Simulation summary

orthorhombic As2Au3Ba6P in Immm; AM05 (remark: doubtful: it includes the strain energy of another functional's geometry); mixing enthalpy with respect to Fm-3m Ba2AuP and Fm-3m Ba2AuAs -0.393 meV/atom